Simulation summary

CHf$_4$N$_4$V (space group R3m) by DFT-PBE → mean density of states in a window of roughly ±0.2 eV centred on E$_F$ 0.426 states/eV per atom
BeMg$_3$S$_3$Se (space group R3m) by RPBE → volume per atom 22.7 Å^3/atom
Nb2WCrN2 (space group P4mm) by DFT-r2SCAN → mean density of states in a window of roughly ±0.2 eV centred on E$_F$ 0.312 states/eV per atom
AlIn$_2$N$_6$Sc$_3$ (space group C2/m), +3% biaxial strain in the (001) plane, other dimensions held by DFT-PBE → m$_h$* (harmonic average over directions) 0.612 mₑ, strain energy E$_s$ 26.78 meV atom⁻¹, mean in-plane normal stress in the tension-positive convention 11.77 GPa